Calculated properties

Within r²SCAN, Ag<sub>4</sub>Al<sub>2</sub>Ga (Pm) is found to have a mean Al–neighbor distance (12 nearest neighbors) of 2.852 Å and a mean Ga–neighbor distance (12 nearest neighbors) of 2.859 Å.

Within GGA-PBEsol, HfCoNiIn (F-43m) is found to have a V/N of 14.7 Å3/atom.

Within HSE, a Ba<sub>3</sub>As(11-20) slab (R-3m) (6.9 Å film) is found to have a vacuum work function of 2.36 eV.

A neutral Ag-site vacancy in Ag<sub>6</sub>TeO<sub>8</sub> (R-3) (30-atom cell, from the pure elements) was studied in r²SCAN (remark: doubtful: it includes the strain energy of another functional's geometry), where its formation enthalpy equals 0.46 eV.

a ZrRhAs(110) slab (F-43m) (4.3 Å film) was studied in r²SCAN, where its electron affinity equals 3.47 eV.

Within r²SCAN, Co3Ni4Cu (P2/m) is found to have an a-axis lattice constant of 4.264 Å, a unit cell dimension b of 4.944 Å and a cell length c of 4.314 Å.

Ti<sub>4</sub>SnBiN<sub>2</sub> (P-6m2) was studied in r²SCAN+SOC, where its enthalpy of formation equals -1.05 eV/atom.

Within r²SCAN, the (100) surface of Au8Zn2Sn (C2/m) (21.2 Å film) is found to have a vacuum work function of 4.85 eV.

The (11-20) surface of Ti2CAs (R-3m) (9.5 Å film) was studied in DFT-LDA, where its density of states within about 0.2 eV of the Fermi energy equals 0.529 states/eV per atom.

Within r²SCAN, a Ba<sub>8</sub>CuGa<sub>2</sub>(001) slab (C2/m) (15.0 Å film) is found to have a density of states within about 0.2 eV of the Fermi energy of 1.049 states/eV per atom.

Ti<sub>3</sub>Pt<sub>2</sub>Zn (Pmma) was studied in HSE (remark: doubtful), where its highest spin moment of any atom equals 0.707 μ_B.

a HfVO<sub>4</sub>(001) slab (P2<sub>1</sub>/c) (14.6 Å film) was studied in vdW-DF, where its VBM depth below vacuum equals 4.79 eV.

Within PET-OMAD-S (machine-learned potential), a (110)-oriented surface of Al (aluminium) (I4/mmm) (4.0 Å film) (remark: doubtful) is found to have a surface energy γ of 1.05 J m⁻². Experiment gives Al (Fm-3m) a mean surface energy of 0.98 J/m² (crystal-vapor).

The (001) surface of NaH (Fm-3m) (11.9 Å film) was studied in HSE06@PBE, where its theoretical band gap equals 4.10 eV.

Sn substituting for Al in Y3AlO (R-3m) (1 in 7) was studied in HSE, where its substitutional energy equals -0.44 eV.

Within GGA-PBEsol, Nb6Mn5Ru (Immm) is found to have a lowest zone-center optical phonon frequency (negative if imaginary) of 129.2 cm^-1.

Zr<sub>8</sub>CN<sub>7</sub> (P4/mmm) was studied in rMS-RPBEl, where its density of states within about 0.4 eV of the Fermi energy equals 0.297 states/eV per atom.

a L10 TaIr(110) slab (8.1 Å film) was studied in r²SCAN+SOC, where its vacuum work function equals 4.69 eV.

Within PET-OMAD-S (machine-learned potential), a neutral P-on-Al antisite defect (site 2 of 3) in GaAl<sub>3</sub>PSb<sub>3</sub> (R3m) (32-atom cell, from the pure elements) is found to have a formation enthalpy of 1.29 eV.

A P-for-Te substitution in Ag<sub>2</sub>HgGeS<sub>3</sub>Te (Cm) (1 in 4) was studied in MACE-MPA-0 (machine-learned potential), where its substitutional energy equals 0.60 eV.

CrAl8 (I4/mmm) was studied in GGA-PBEsol, where its V/N equals 15.5 Å3/atom.

Within r²SCAN+D4, Ga<sub>5</sub>Al<sub>3</sub>Se<sub>4</sub>S<sub>4</sub> (P3m1) is found to have a theoretical maximum gap around the Fermi energy of 1.239 eV and a theoretical HOMO-LUMO energy gap ΔE<sub>HL</sub> of 1.239 eV.

an AuInTe<sub>2</sub>(001) slab (I-42m) (13.8 Å film) was studied in r²SCAN+SOC, where its surface energy γ equals 0.09 J m⁻².

LaRu<sub>2</sub>B<sub>2</sub> (Fddd) was studied in GGA-PBEsol, where its density of states within about 0.2 eV of the Fermi energy equals 0.432 states/eV per atom, its arithmetic mean of the Voigt and Reuss shear moduli equals 57.64 GPa, its Hill-averaged Young's modulus equals 156.4 GPa, its Poisson's ratio ν<sub>H</sub> in the Hill approximation equals 0.356, its v<sub>L</sub> (polycrystal) equals 5.632 km/s and its transverse sound velocity v<sub>t</sub> of the polycrystalline aggregate equals 2.660 km/s.